Relaxed structures from a DFT study of the gas-phase insertion YCl3 + SiF2 → Y(SiClF2)Cl2

They can include metastable forms and fragments. Learned potentials proposed many of the starting structures.

A free molecule (3 Cl, 2 F, 1 Si and 1 Y atoms, singlet), relaxed in ωB97X-D3(BJ):
7
pbc="F F F"
Y -1.347 -0.217 -0.378
Cl -3.078 0.662 1.08
Cl -1.821 -0.701 -2.709
F 1.828 1.05 1.638
Si 1.28 0.574 0.221
F 2.597 0.236 -0.609
Cl 0.541 -1.603 0.756

An intermediate (3 Cl, 2 F, 1 Si and 1 Y atoms, singlet), relaxed in ωB97X-D3(BJ):
7
pbc="F F F"
Y -0.155 -0.243 0.817
Cl -1.319 1.114 2.462
Cl 0.702 -2.28 1.825
Cl -1.4 -0.567 -1.465
F 0.227 1.636 -0.625
Si 0.527 0.689 -2.021
F 1.419 -0.348 -0.993

The reactants' complex (3 Cl, 2 F, 1 Si and 1 Y atoms, singlet), relaxed in ωB97X-D3(BJ):
7
pbc="F F F"
Y -1.122 0.091 -0.07
Cl -2.87 0.966 1.368
Cl 0.407 -1.632 1.065
Cl -1.697 -0.288 -2.398
F 0.794 1.168 0.262
Si 2.16 0.081 0.654
F 2.328 -0.387 -0.879
